At the HISS level, the H interstitial at the SiO2/Si0.75Ge0.25(001) interface (Si0.75Ge0.25 strained to Si) (0.6 Å into the amorphous SiO2 from interface 1, bonded to 1 Si at charge +1, bonded to 1 Si at charge -1) (remark: one site in one model; includes a wider rearrangement of the stack; its rebonding leaves an atom further out short of a bond; the same calculation in HSE06 missed its lab check) shows a (+1/0) charge transition level above the VBM of Si0.75Ge0.25 of 0.77 eV. At the HSE06 hybrid DFT level, substitutional Ti on the Si site near the interface in the HfO2/SiO2/Si0.75Ge0.25(001) stack, Si0.75Ge0.25 strained to Si (3.2 Å into the Si0.75Ge0.25 from interface 1, the upper (001) face of Si0.75Ge0.25 against SiO2) (remark: one site in one model) shows a (0/-1) charge transition level above the VBM of Si0.75Ge0.25 of 0.48 eV. At the HISS level, C on Si's site with added H near the interface of pseudomorphic Si0.75Ge0.25 on Si(001) (3.4 Å into the Si from interface 1) (remark: one site in one model; the same calculation in HSE06 missed its lab check) shows a (+1/0) charge transition level above the VBM of Si0.75Ge0.25 of 0.05 eV and a (0/-1) charge transition level above the VBM of Si0.75Ge0.25 of 1.09 eV.